According to r2SCAN, Ge1 Li1 O5 V1 in P2<sub>1</sub>/m has a r²SCAN bandgap excluding SOC of 2.54 eV. At the r²SCAN shifted to the HSE06 gap level, Na<sub>4</sub>P<sub>4</sub>O<sub>8</sub>N<sub>4</sub>H<sub>4</sub>·2H<sub>2</sub>O in C2/c shows a direct optical absorption onset E<sub>onset</sub> at 1 μm⁻¹ of 7.73 eV, a calculated excess of the optical onset over the energy gap of 1.30 eV, a direct optical absorption onset E<sub>onset</sub> at 10 μm⁻¹ of 8.30 eV, a 589 nm absorption coefficient due to k-conserving transitions of 0.00 per μm and an ideal solar conversion efficiency of a 0.5 micron thick PV cell without phonon-assisted absorption of 0.0 %. According to r2SCAN, CaMgZn10 in Pmmm has a position of the reflectivity dip of 610 nm and a dip reflectance of 65 %. According to r²SCAN+rVV10, C11H15Cl2NO6 in P-1 has a calculated energy gap of 1.60 eV. At the r2SCAN level, Cs3KCu2F9 in P-3m1 shows a ΔH<sub>f</sub> of -2.48 eV atom⁻¹. According to r2SCAN, Ca5 S6 Sn1 in C2/m has a rate of change of the band gap with pressure of -78.9 meV/GPa, a calculated derivative of the band gap with respect to ln V of 4.80 eV, a calculated rate of change of the minimum vertical gap with the natural logarithm of volume of 4.61 eV and a bulk modulus B of 60.8 GPa. At the r2SCAN level, F6 Rb1 Sr2 in Fmmm shows an average Bader charge of Rb of 0.91 e, an average Bader charge of Sr of 1.72 e and an average Bader charge of F of -0.73 e. According to r2SCAN, La1 Mg5 Ni2 in Immm has a La 5d PDOS at E<sub>F</sub> (states/eV/La atom) of 1.14, a La 4f PDOS at E<sub>F</sub> (states/eV/La atom) of 0.10 and a Ni 3d PDOS at E<sub>F</sub> (states/eV/Ni atom) of 0.47.